DFT results

With CCSD(T)//ωB97X-D3(BJ), we obtain for dissociative ionization of gaseous Ti(NH2)2 by electron impact to give Ti(NH2) + NH2⁺ + 2 e⁻ (remark: not checked against measurements) a minimum energy thermochemically required for the reaction at 0 K of 15.33 eV. With PBE0-D3(BJ)//ωB97X-D3(BJ), we obtain for the gas-phase dissociative ionization e⁻ + Ru(allyl)(CO)3 → Ru(CO)3⁺ + allyl + 2 e⁻ (remark: not checked against measurements) a minimum energy thermochemically required for the reaction at 0 K of 10.05 eV. Calculations on the gas-phase dissociative ionization e⁻ + InH(NEt2) → In(NEt2) + H⁺ + 2 e⁻ with ωB97M-V//ωB97X-D3(BJ) (remark: not checked against measurements) yield a minimum energy thermochemically required for the reaction at 0 K of 14.52 eV. Calculations on the gas-phase dissociative ionization e⁻ + Hf(NH2)2(NMe2) → Hf(NH2)2⁺ + NMe2 + 2 e⁻ with CCSD(T)//ωB97X-D3(BJ) (remark: not checked against measurements) yield a minimum energy thermochemically required for the reaction at 0 K of 10.21 eV. Calculations on the gas-phase dissociative ionization e⁻ + BCl(OH2) → BCl⁺ + H2O + 2 e⁻ with PBE0-D3(BJ)//ωB97X-D3(BJ) (remark: not checked against measurements) yield a minimum energy thermochemically required for the reaction at 0 K of 9.84 eV. With PBE0-D3(BJ)//ωB97X-D3(BJ), we obtain for the gas-phase ion-pair formation e⁻ + WCl2Br → WClBr⁺ + Cl⁻ + e⁻ (remark: not checked against measurements) a minimum energy thermochemically required for the reaction at 0 K of 8.85 eV. With PBE0-D3(BJ)//ωB97X-D3(BJ), we obtain for Br⁻ production by DEA to gas-phase NiOBr with NiO as the neutral fragment (remark: not checked against measurements) a minimum energy thermochemically required for the reaction at 0 K of -0.14 eV. With r²SCAN-D4//ωB97X-D3(BJ), we obtain for the gas-phase ion-pair formation e⁻ + HfCp2Cl2 → HfCp2Cl⁺ + Cl⁻ + e⁻ (remark: not checked against measurements) a minimum energy thermochemically required for the reaction at 0 K of 7.03 eV.